DFT results

AsCaPt (P-6m2, hexagonal) by r2SCAN => formation energy -1.15 eV per atom
AlGaN2, (010) slab, t ≈ 8 Å, outermost Ga atoms replaced with In by r2SCAN => ionization energy 3.82 eV
CaInPt2 (P63/mmc, hexagonal) by PBEsol => lowest optical phonon at the zone centre (negative if imaginary) 52.32 cm⁻¹
Co3Ga4Mn (110) surface (P4/mmm, tetragonal), 3.9 Å thick film by HSEsol => theoretical band gap 0.00 eV
In2SSe3Zn (P1, triclinic), neutral S monovacancy, 35-atom simulation cell, with respect to the elemental phases by SOGGA (remark: doubtful: it includes the strain energy of another functional's geometry) => formation energy 2.11 eV
TiMnPtAl (F-43m) by r2SCAN => formation energy -0.73 eV per atom
PdZn3 (I4/mmm, tetragonal), neutral Zn monovacancy (site 1 of 2), 36-atom simulation cell by r2SCAN+D3(BJ) => density of states within about 0.4 eV of the Fermi level 0.251 states/eV per atom
Mg2InCr3S8 (R-3m) by PBEsol+DMFT (remark: not the ground state) => largest lasting moment of a d shell in the paramagnet 3.143 μB, largest instantaneous moment of a d shell 3.343 μB